Computed values

When Hf₈Zr₇WO₃₂ (P1) is calculated with r²SCAN, the bulk modulus is 222 GPa.
When Tb₄As₃S (I4/mmm) is calculated with r²SCAN, the atomic volume is 24 Å³ per atom.
We ran r2SCAN+rVV10 on Sc₅AsS₄ (Immm) (remark: 100% if the elements aren't told apart) and found that its percentage of total facet area from the dominant form in the equilibrium morphology is 67 %.
We ran r²SCAN on the (001) facet of Zr₅Co₄Ni (P4/mmm) and found that its ΔE_F* (r2SCAN) is -2.632 eV.
We ran r2SCAN+rVV10 on In₅P₃Te₃ (Cm) and found that its crystallographic density Dx is 5.30 g cm⁻³, its decomposition energy (negative if stable) is 22 meV atom⁻¹ and its atomization energy per atom is 3.21 eV per atom.
We ran HSE06 on Bi3AsTe6 (R3m) and found that its calculated minimum direct band gap is 0.68 eV and its calculated band gap with SOC is 0.06 eV.
We ran r²SCAN on Fe6CoSi (R3m) and found that its enthalpy of formation is -0.2 eV per atom.
We ran r2SCANh on LaTiO₂N (I2₁2₁2₁) and found that its calculated minimum direct band gap is 2.27 eV, its calculated band gap with SOC is 2.23 eV, its crystallographic density Dx is 6.34 g cm⁻³ and its decomposition energy (negative if stable) is -12 meV atom⁻¹.
We ran HSE06 on Mn16PtCr7O32 (P-1) (remark: the magnetic order is undecided) and found that its highest magnetic moment on any atom is 4.11 μB, its magnetization is 0.08 T and its energy of the lowest non-ferromagnetic order relative to the ferromagnetic state is -35.3 meV per magnetic atom.
We ran the study of adsorption in BEEF-vdW (on RPBE's structures) on the (111) facet of MnNi₇ (Fm3̄m) and found that its BEEF-vdW ensemble uncertainty in the H adsorption energy is 0.08 eV, its BEEF-vdW ensemble uncertainty in the S adsorption energy is 0.14 eV and its Bayesian error estimate (BEEF-vdW) for the difference in hydrogen and sulfur adsorption energies is 0.10 eV.
We ran G₀W₀@r2SCAN on Cs2AgIn3F12 (R-3m) (atoms: as cut) and found that its calculated G₀W₀ quasiparticle band gap is 5.81 eV.
When La2Ni3Ga5 (Ibam) is calculated with r²SCAN, the calculated electronic band gap is 0.0 eV.
We ran PBEsol on La7Ti8RuSb8O48 (C2) and found that its enthalpy of formation is -2.5 eV per atom.
We ran PBEsol on the (105) facet of LaOsGe₃ (I4mm) and found that its γ_surf is 1.4 J m⁻².
When Ni₁₃Zn₃ (I4/mmm) is calculated with r²SCAN, the crystallographic density Dx is 9.14 g cm⁻³, the decomposition energy (negative if stable) is 16 meV atom⁻¹, the atomization energy per atom is 4.14 eV per atom and the electronic density of states at the Fermi level N(EF) is 0.78 per eV per atom.
When the (061) surface of Co5Ni7 (Cmmm) is calculated with r²SCAN, the work function φ is 5.0 eV.
When Sr2Pr2NiCrO8 (Amm2) is calculated with r2SCAN+rVV10, the crystallographic density Dx is 6.41 g cm⁻³ and the decomposition energy (negative if stable) is 11 meV atom⁻¹.
We ran r2SCAN+rVV10 on CdIn₄Sb₄S (R3m) and found that its elongation of the equilibrium crystal habit is 1.07, its equilibrium crystal shape (ECS) flatness is 1, its percentage of total facet area from the dominant form in the equilibrium morphology is 51 %, its mean specific surface energy of the Wulff polyhedron is 0.51 J m⁻², its formation energy of a 5 nm nanoparticle is -0.143 eV per atom and its Wulff crystal sphericity is 0.911.
When CuNb₄Se₈ (P6₃/mmc) is calculated with r2SCAN+rVV10, the enthalpy of formation is -0.9 eV per atom.
When K₂Ge₂O₅ (C2/c) is calculated with HSE06, the enthalpy of formation is -1.8 eV per atom.
When Pb5Zr2Ti3O15 (Cm) is calculated with r²SCAN, the atomic volume is 14 Å³ per atom.
When BaLaAgSe₃ (Cmcm) is calculated with HSE06, the calculated electronic band gap is 2.3 eV.
When Zr₃Mo₈SiO₃₂ (C2) is calculated with r2SCANh, the calculated band gap with SOC is 3.80 eV, the crystallographic density Dx is 4.69 g cm⁻³ and the decomposition energy (negative if stable) is 84 meV atom⁻¹.
As measured, LuVO4 (I41/amd) has a band gap of 3.8 eV (single crystal). We ran HSE06 on scheelite-type LuVO₄ and found that its calculated electronic band gap is 4.3 eV.
When TiRhSn (F-43m) is calculated with r²SCAN, the magnetic moment per atom is 0.3 μB per atom.
We ran HSE06 on Sr₅SnNb₃₆O₉₆ (C2) and found that its calculated electronic band gap is 2.8 eV.
We ran r²SCAN on kononovite (NaMg(SO₄)F) and found that its enthalpy of formation is -2.4 eV per atom.
We ran PBEsol on GaTi₃N₂ (P6₃/mmc) and found that its G-modulus is 129 GPa and its tensile modulus is 317 GPa.
We ran HSE06 on Ca4BiO(BO3)3 (Cm) and found that its calculated electronic band gap is 4.3 eV.
We ran the study of a defect (r2SCAN, against HSE06's band edges) on Hᵢ in MgZn₂S₃ (Cmc2₁) and found that its defect formation energy E_f (EF at midgap, most favorable chemical potentials) is 2.05 eV.
When La₄As₃ (I4̄3d) is calculated with PBEsol, the G-modulus is 36 GPa and the tensile modulus is 92 GPa.
When the (331) facet of face-centered cubic Ru is calculated with r²SCAN, the γ_surf is 3.0 J m⁻².